DFT results

## KBrF6 in R-3
HSE06@PBE results
calculated electronic band gap: 5.22 eV

## ThPt2Si2 (100) surface in P4/nmm, 6.4 Å film
DFT (LDA) results
remark: doubtful
electronic DOS in a window of about ±0.2 eV centered on the Fermi energy: 0.608 states/eV per atom

## cubic GeTe in Fm-3m, (100) surface, 18.0 Å film
rVV10 results
remark: doubtful: the cells may differ in a second way, such as a distortion that only some of them made, so their differences needn't come from the stated change
ionization potential: 4.42 eV

## C in R-3m, two-dimensional (2D) nanosheet, 2 layers
DFT (LDA) results
cleavage energy: 0.15 J/m^2

## SnGe2O6 in C2, Ta substituting for Sn, 1 in 4
PET-OMat-S (machine-learned potential) results
substitution energy: -4.28 eV

## Pt5NiSi3 in Amm2
PET-OMat-S (machine-learned potential) results
remark: without LO-TO splitting
ω_max(Γ): 415 cm⁻¹

## ZnI2O6 in P3
PBE+D3(BJ) results
remark: doubtful
c: 4.728 angstrom
⟨d_NN⟩: 1.877 angstrom
average interlayer distance d: 4.728 angstrom

## TiSi4C5 in R3m, N_C (site 2 of 5), 1 in 20
DFT-PBE results
substitution energy: -0.91 eV

## sudovikovite (PtSe2), two-dimensional (2D) nanosheet, 2 layers
optB88-vdW results
ionization potential: 5.21 eV

## Zr3NbC4 (11-20) surface in R-3m, 8.2 Å film
DFT-r2SCAN results
remark: doubtful: it includes the strain energy of another functional's geometry
surface energy per unit area: 3.31 J/m^2

## anatase-type SnO2 (001) surface, 15.6 Å film
DFT-HSE06 results
remark: doubtful: the step to a band edge, which was taken from another method's bands, may not hold here
calculated lowest direct bandgap: 1.324 eV
measured: SnO2 (P42/mnm): band gap 3.5 eV (n-type electrode)

## CuSnO2 in P4mm, two-dimensional (2D) nanosheet, 1 layer
PBE+D3(BJ) results
formation energy: -0.73 eV/atom